Computed values

With transition-state theory on r2SCAN+rVV10, we obtain for MoO2Br2 adsorbed on a-Al2O3 with a surface OH coverage of 7.2 per nm² (lateral cell area: 1.11 nm²) (remark: not checked against measurements; includes a surface proton's move; one patch of a glass that a learned potential made; the slab has a lower form) a Arrhenius activation energy of molecular desorption (250 °C) of 1.60 eV, a log10 of the prefactor of molecular desorption in s⁻¹ (250 °C) of 18.3, a log10 of the rate constant of molecular desorption in s⁻¹ (150 °C) of -0.7, a log10 of the rate constant of molecular desorption in s⁻¹ (250 °C) of 3.0, a log10 of the rate constant of molecular desorption in s⁻¹ (350 °C) of 5.4 and a log10 of the rate constant of molecular desorption in s⁻¹ (450 °C) of 7.2.
With harmonic transition-state theory on optB88-vdW//rev-vdW-DF2, we obtain for splitting of Ir(CH2CHCH2)(CO)2* into Ir(CH2CHCH2)(CO)* + CO* on the mixed aluminum/iridium-terminated IrAl(110) surface (remark: the same calculation in rev-vdW-DF2 missed its lab check on barriers) a log10 of the forward rate constant in s⁻¹ (200 °C) of 10.2, a log10 of the forward rate constant in s⁻¹ (300 °C) of 10.7, a log10 of the forward rate constant in s⁻¹ (400 °C) of 11.0 and a log10 of the backward rate constant in s⁻¹ (300 °C, per site at unit coverages) of 5.5.
With transition-state theory on optB88-vdW//r2SCAN+rVV10, we obtain for H2 adsorbed on a full inhibitor layer of (dimethylamino)trimethylsilane (bound by SiMe3(NMe2) + H* → SiC3H9* + C2H7N; 2.0 per nm²) on OH/NH-covered β-Si3N4(0001), with 6.0 OH nm⁻² and 6.0 NH nm⁻² (1.50 nm² surface unit cell, gas-phase pressure of 10 Pa) (remark: r2SCAN+rVV10 missed its lab check on layers' densities and losses; the slab has a lower form) a log10 of the equilibrium fractional coverage by the intact molecule, ignoring reactions (250 °C) of -6.8.
Calculations on the Ni interstitial (Ni(i)) in 4H-silicon carbide (4H polytype, neutral charge state, directionally averaged) with PBEsol (partly with r2SCAN force constants) + T-matrix and Boltzmann transport (remark: the same calculation in r2SCAN missed its lab check; from a small supercell, whose images affect the defect strongly) yield a threshold defect concentration (lowering the lattice thermal conductivity at 300 K by 10%) of 2e+18 cm⁻³ and a threshold defect concentration (lowering the lattice thermal conductivity at 300 K by 50%) of 6.3e+19 cm⁻³.
With r2SCAN meta-GGA, we obtain for antipolar orthorhombic (Pbca) ZrO2 with Ge on 12.5% of the cation sites (stress-free, one quasi-random Zr28Ge4O64 cell) (remark: not checked against measurements; the monoclinic phase is strongly distorted) an energy relative to the monoclinic phase of 82.6 meV per formula unit.
With rev-vdW-DF2, we obtain for the HI/RuAl(110) adsorption system with a bare substrate (coverage 1.00 per nm², reacted: split into I (on Ru) and H (on Ru), 1 I-H bond opened) (remark: the same calculation in r2SCAN+rVV10 missed its lab check; other products may be lower) a reactive adsorption energy from the gas (negative if exothermic) of -2.85 eV.
Calculations on MoF6 adsorbed on OH-terminated amorphous InGaZnO4 (6.9 OH nm⁻²) (molecularly adsorbed at 0.86 per nm²) with r2SCAN+rVV10 (remark: one small patch, and a learned potential made the glass; the surface is metastable, as it has a lower form; at best metastable, as a reacted form is lower in r2SCAN+rVV10; a bond of the surface opens) yield a deformation energy of the surface of 4.27 eV, a deformation energy of the adsorbate of 4.04 eV, an interaction energy of the deformed adsorbate and surface of -10.65 eV and a nonlocal dispersion term of the adsorption energy of -0.40 eV.
Calculations on Rh(CO)2(a) → Rh(CO)(a) + CO(a) on the rhodium (211) surface with rev-vdW-DF2 yield a Rh-C distance in the transition state (breaking bond) of 2.98 Å, a magnitude of the transition state's imaginary frequency (rigid slab) of 61 cm-1, a net Bader charge on the adsorbate in the transition state of -0.43 e and a zero-point correction to the forward barrier of 0.00 eV.